First-principles data

amorphous Si<sub>3</sub>N<sub>4</sub> surface terminated with 4.3 NH<sub>2</sub> and 4.3 NH per nm², etch step (*N)2(*NH)Si(NH2) + HF(g) → (*N)(*NH)SiF(NH2) + *NH (HF breaking the Si-N back bond (to *N), with a neighbouring group of the surface as the proton's relay), reaction site: Si, initial bonds to N: 1.71, 1.71, 1.81 and 1.85 Å, bond broken: 1.85 Å, cell area: 1.16 nm²; rev-vdW-DF2//r2SCAN+rVV10 (remark: r2SCAN+rVV10 missed its lab check on barriers; a higher saddle may lie on the way; its edge-sharing tetrahedra may be unusually reactive; one patch of a glass that a learned potential made; one site of one small amorphous model; the saddle covers only a later part of the step; the surface is metastable, as it has a lower form); activation energy relative to an intermediate: 1.03 eV; transition-state energy minus the sum of the isolated reactant energies: -0.05 eV
Si0.5Ge0.5(100), with OH on each dimer's Si and H on its Ge, on alternate sides of the row, surface Ge atom (bonded to O, Ge and 2 Si; 2.8 Å below the adsorbate-free surface's top heavy atom) beside reacted F2 (split into 2 × F (on Si)), coverage 0.82 per nm²; r2SCAN on r2SCAN+rVV10 geometries (remark: one random arrangement of the alloy; other products may be lower); Bader charge on Ge in the ground state: 0.40 e; Bader atomic charge q(Ge) in the core-hole final state, hole charge counted: 0.02 e
amorphous oxide with a metal composition of In:Ga:Zn = 1:3:2, Zn atom (bonded to 4 O at 1.86 to 2.08 Å), quenched, defect-free, sample ID 6; HSE06 on r2SCAN geometries (remark: such values missed their lab check; a learned potential made the glass); electric quadrupole interaction constant C_Q(⁶⁷Zn): -23.1 MHz
H atom transfer from adsorbed CH<sub>3</sub>CHCH to the Si-terminated Mo<sub>5</sub>Si<sub>3</sub>(110) surface, leaving CH<sub>2</sub>CHCH*; harmonic transition-state theory on r2SCAN+rVV10//rev-vdW-DF2 (remark: the same calculation in rev-vdW-DF2 missed its lab check on barriers; a much lower path may exist); log10(k<sub>1</sub>/s⁻¹), forward step, T = 200 °C: 1.6; log10(k<sub>1</sub>/s⁻¹), forward step, T = 300 °C: 3.4; log10(k<sub>1</sub>/s⁻¹), forward step, T = 400 °C: 4.7; log10 of the reverse rate constant in s⁻¹ at 300 °C, per site at unit coverages: 2.2
amorphous oxide with a metal composition of In:Ga:Zn = 1:1:4, O atom (bonded to 4 Zn at 1.91 to 1.98 Å), quenched, defect-free, sample ID 6; r²SCAN (remark: such values missed their lab check; a learned potential made the glass); ¹⁷O quadrupolar coupling constant C_Q: -3.03 MHz; EFG asymmetry parameter η: 0.23
clean (111) surface of copper, surface Cu atom (bonded to H and 9 Cu; level with the adsorbate-free surface's top heavy atom; one of 3 alike) beside reacted SbH3 (split into H2Sb (on Cu) and H (on Cu)), adsorbate coverage of 1.14 per nm²; r2SCAN+rVV10 (remark: other products may be lower); internuclear distance of the copper-hydrogen bond: 1.73 Å; minimum Cu–Cu bond length: 2.50 Å; longest Cu–Cu bond length: 2.54 Å
a-In-Ga-O (cation ratio In:Ga = 1:5), In atom (bonded to 6 O; 2.66 Å from the defect) at interstitial H (charge -1; as a hydroxyl; nearest metals Ga at 2.5 Å, In at 2.7 Å, Ga at 2.7 Å, Ga at 2.9 Å and Ga at 2.9 Å); r²SCAN (remark: not checked against measurements; a learned potential made the glass; metals trap two of the electrons, and in HSE06 such forms are almost never as stable as charge +1; without the cell's charged background, about 0.2 eV higher per unit of positive charge; with the core hole its sign may differ); ΔE<sub>B</sub>(In 1s, initial state) with respect to the pristine-film In average: -0.09 eV; In 1s binding energy shift without final-state effects, relative to the same atom in the absence of the defect: 0.01 eV
cubic Y<sub>2</sub>O<sub>3</sub>, native O interstitial (O<sub>i</sub>), charge +2, C1 symmetry, local vibrational mode: the 2nd highest of 2, an asymmetric O-O-O stretch; HSE06 at r2SCAN's lattice (remark: its lab check passed, but had no case like this); ω<sub>harm</sub>: 854 cm⁻¹